{"formula": "Ge(100)-(2×1) surface made up of H–Ge–Ge–OH dimers with all OH groups on one side of the row", "case": "band of the symmetric Si-C stretch of CH3 bonded to Si (one mode per cell) at the reacting site after the step O-H* + SiMe3(NMe2) → O-SiMe3* + HNMe2, slab model with a cell area of 1.3 nm²", "xc": "r2SCAN+rVV10", "remark": "the product may have lower forms", "harmonic wavenumber [cm-1]": 632}
{"formula": "interstitial H in amorphous In-Ga oxide (In:Ga = 2:1)", "case": "180-atom sample no. 2", "xc": "HSE06 + transition-state theory with r2SCAN prefactors", "remark": "a learned potential made the glass; the activation energy is too high, to judge by measurements", "log10 of the defect's diffusivity in cm²/s (charge +1, at 100 °C)": -16.8, "log10 of the defect's diffusivity in cm²/s (charge +1, at 200 °C)": -13.6, "log10 of the defect's diffusivity in cm²/s (charge +1, at 300 °C)": -11.5, "log10 of the defect's diffusivity in cm²/s (charge +1, at 400 °C)": -10.1}
{"formula": "the transition state of the gas-phase reaction SiCl3(CH2CH2CH3) + cyclo[OSiH2OSiH2] → SiCl2(CH2CH2CH3)(OSiH2OSiH2Cl)", "case": "singlet path; second reactant: a molecular model of a siloxane ring of two Si; surface modeled: silica", "xc": "ωB97X-D3(BJ)", "Si-Cl distance (breaking bond) [Å]": 2.10, "Si-Cl Mayer bond order (breaking bond)": 1.04, "Si-O distance (breaking bond) [Å]": 1.70, "Si-O Mayer bond order (breaking bond)": 0.88, "Si-O distance (forming bond) [Å]": 2.08, "Si-O Mayer bond order (forming bond)": 0.46}
{"formula": "interstitial H in amorphous In-Zn-O with an In/Zn atomic ratio of 1/2", "case": "Fermi energy at EC, chemical potential set by ½H2", "xc": "HISS", "remark": "a learned potential made the glass; not checked against measurements; some of its traps are shallow in r2SCAN, and may ionise in a larger cell", "standard deviation over sites of the formation energy (charge -1) [eV]": 0.46, "standard deviation over sites of the formation energy (charge -1, counting only the hydride at -1) [eV]": 0.41}